Calculated properties

- aqueous conversion of [Hf(C4H2O4)(OH)2(H2O)5] (dodecahedral, singlet, ligand bound by 1 carboxyl O) to [Hf(C4H2O4)(OH)2(H2O)2] (octahedral, singlet, ligand bound by 2 carboxyl O), balanced by liquid water; ligand, in any protonation state: maleate: ωB97M-V/SMD//B3LYP-D4 with 12 explicit outer waters and a learned potential's vibrations (remark: not checked against measurements; unsure by about 10 kJ/mol) ΔG°(25 °C) 18.0 kJ/mol
- hexagonal VN (P-6m2), vacancy-mediated Sc diffusion, at a V lattice site with a paired V vacancy, rich limits bounded by the pure elements or by spontaneously forming vacancies, no competing compounds included: PBEsol on r2SCAN geometries (remark: the same calculation in r2SCAN missed its lab check; a structure wasn't relaxed in its final electronic state; diffusion in real samples may be far faster) activation energy for diffusion including vacancy formation in the vanadium-rich limit 6.85 eV, activation energy for diffusion including vacancy formation in the nitrogen-rich limit 4.09 eV
- H abstraction from CH3OH* to give CH3O* and H* on Mo(321) bearing 1.2 PhEt per nm², 1.67 nm² cell, PhEt: ethylbenzene: r2SCAN+rVV10//rev-vdW-DF2 (remark: the same calculation in rev-vdW-DF2 missed its lab check on clean surfaces' barriers; the clean surface's cell may differ in width) ETS(covered) − ETS(clean), both relative to the gas phase 0.09 eV
- SiO2/Si(001) stack compressed biaxially by 1.5%, Si vacancy (charge -1; spin moment 1 μB; 2.1 Å into the Si from the interface; nearest its centre are Si at 1.5 Å, Si at 2.1 Å and Si at 2.1 Å) in a stack: PBEsol on HSE06 geometries (remark: atoms' shifts narrowly missed their lab check; one small model of the interface) defect-induced Si 2p BE shift in the initial-state approximation (one atom, 1.5 Å from the defect center) 0.48 eV, defect-induced initial-state Si 2p binding-energy shift for one atom 2.1 Å from the defect center (lower-valued of 2 site types at that distance) -0.68 eV, defect-induced initial-state Si 2p binding-energy shift for one atom 2.1 Å from the defect center (higher-valued of 2 site types at that distance) -0.30 eV, defect-induced Si 2p BE shift in the initial-state approximation (one atom, 2.5 Å from the defect center) -0.43 eV, defect-induced O 1s BE shift in the initial-state approximation (one atom, 2.6 Å from the defect center) -0.47 eV, defect-induced O 1s BE shift in the initial-state approximation (one atom, 3.0 Å from the defect center) -0.44 eV
- Zn diffusion along the coincidence interface of Cu(111) with Al-terminated α-Al2O3(0001), matched at 13:4 surface cells, rotated by 13.9°, Al2O3 strained by -4.2% and -4.2%: r²SCAN (remark: this method missed its lab check; an idealized interface; metastable, as the host can rebuild around the defect; the cell's two interfaces act on each other across the thin layer) migration energy of the Zn–vacancy pair on Cu sites along [-101] 1.45 eV, migration energy of the Zn–vacancy pair on Cu sites along [1-21] 1.45 eV, Em of the Zn interstitial/interstitialcy along [-101] 0.86 eV, Em of the Zn interstitial/interstitialcy along [1-21] 0.86 eV
- cubic SrTiO3 (Pm-3m) containing 2.1×10²¹ cm⁻³ substitutional Si on Ti sites (12.5% site fraction), neutral dopants in a periodic supercell, undoped r2SCAN lattice parameters, without SOC: HSE06 on r2SCAN geometries (remark: not checked against measurements) number of itinerant carriers in the host bands per dopant 0.00, calculated intrinsic band gap of the host material 3.307 eV, calculated gap between occupied and unoccupied bands of the doped supercell at the sampled k-points 3.209 eV
- Si(110), with one H on each top Si atom, after replacing 7.2 H per nm² by I, 1.25 nm² cell: r2SCAN+rVV10 (remark: a rebuilt layer, which a real surface needn't reach; this method missed its lab check on level shifts) highest occupied state of the slab's upper half relative to the vacuum level -5.07 eV, conduction band edge of the slab's upper half on the absolute (vacuum) scale -4.27 eV
- HfSiO4 (amorphous), reaction Si-O + HBr → Si-Br + H-O of one molecule with one Si-O bond, product of attack on a representative 1.62 Å Si–O bond, attacked Si initially coordinated by 4 O, leaving O by 2 Si at 138° to that bond: r2SCAN+rVV10 (remark: a learned potential made the glass; other bonds change too) internuclear distance r between the attacked silicon and the leaving oxygen 3.48 Å, distance between the attacked Si and the Br of the molecule 2.20 Å, r(Br_mol···H_transferred) 2.53 Å, distance d(O–H) between the leaving and transferred atoms 0.97 Å
- non-crystalline InGaZnO4 bearing 6.9 surface OH groups per nm², reaction O-H* + In(NMe2)3 → O-In(NMe2)2* + HNMe2 (first ligand exchange), simulation cell of area 1.16 nm²: rev-vdW-DF2//r2SCAN+rVV10 (remark: r2SCAN+rVV10 missed its lab check on barriers; a barrierless path may exist; a higher saddle may lie on the way; a lower path may exist; one patch of a glass that a learned potential made; the path ends above the lowest product, and the step's own rise may be far lower) largest energy rise from any state to any later state along the reaction coordinate, including product desorption 1.29 eV
- gallium zinc oxide (amorphous, 2 Ga per 1 Zn), O atom (bonded to 2 Ga and 2 Zn; to 2 Ga and 1 Zn without the defect; 3.75 Å from the defect) at an O vacancy with one H 2.0 Å away (charge -1; as H on metal; the missing O was bonded to 2 Ga and 2 Zn; the metals nearest to the vacant site are Ga at 1.5 Å, Zn at 1.6 Å, Ga at 2.0 Å, Zn at 2.7 Å and Zn at 2.8 Å): r²SCAN (remark: not checked against measurements; a learned potential made the glass; metals trap two of the electrons; without the cell's charged background, about 0.2 eV higher per unit of positive charge; with the core hole its sign may differ) O 1s XPS binding energy shift (initial-state approximation) referenced to the mean of all O sites in the defect-free film -0.04 eV, initial-state oxygen 1s core-electron binding energy minus that of the same atom without the defect -0.28 eV
- V_O in a-Ga-Sn-O (Ga:Sn = 1:1), mean over sites, Fermi level at the conduction band minimum, against ½O2: HSE (remark: a learned potential made the glass; not checked against measurements) formation energy of the defect in the +2 charge state 3.05 eV
- BN (F-43m), Si on B's site next to Si on B's site, charge +1, spin 1/2, about C2v symmetry, nucleus: Si with 4 N at 1.70 to 1.73 Å, part of the defect and with the most spin, mean of 2 alike: HSE (remark: the isotropic part lacks core polarization) ²⁹Si HFC Axx (principal value of smallest magnitude) -37.6 MHz, intermediate-magnitude principal value of the ²⁹Si hyperfine tensor -37.8 MHz, ²⁹Si HF tensor principal value Aii (largest in magnitude) -109 MHz
- CH2CCH adsorbed on Ir(100): RPBE//rev-vdW-DF2 (remark: the same calculation in rev-vdW-DF2 missed its lab check) ΔEf [CH4(g)/H2(g) reference] 2.76 eV
- fully NH-covered TiN(111), with NH on the N sites that continue the bulk lattice, O atom (in C9H21O3Ti; bonded to C and Ti; accepting an H bond from N; one of 3 alike) of the adsorbed product of the step N-H* + Ti(OiPr)4 → N-Ti(OiPr)3* + iPrOH, surface coverage 1.08 nm⁻²: r2SCAN on r2SCAN+rVV10 geometries (remark: an idealized termination; the product may have lower forms; the hole is probably overscreened in this small cell) O Bader charge (core-hole state, incl. hole charge) -0.72 e, Bader electrons gained by the adsorbate upon core-hole creation (overestimates the charge transfer) 0.57
- Pca2₁ Hf0.5Zr0.5O2 with Y on 6.25% and Ta on 6.25% of the cation sites, film orientation (001), 0% biaxial strain, single quasi-random Hf14Zr14Y2Ta2O64 supercell, lowest unconstrained path located for switching 32 formula units: r2SCAN+rVV10 (remark: not checked against measurements) ΔEsw (switching barrier) 36.8 meV per formula unit
- GaAs, substitutional S impurity at the As site adjacent to H in an interstitial position (S_{As}–H_{i}), charge +1, spin 1/2, about C3v symmetry, nucleus: As with 4 Ga at 2.42 to 2.45 Å, 4.57 Å from the atom with the most spin, mean of 3 alike: HSE (remark: this charge is never the stable one; the isotropic part lacks core polarization; in a test radical the isotropic part was over 25% off the all-electron value) smallest-magnitude principal value of the ⁷⁵As hyperfine tensor 7.58 MHz, intermediate-magnitude principal value of the ⁷⁵As hyperfine tensor 10.7 MHz, principal HFCC A(⁷⁵As), greatest in magnitude 51.0 MHz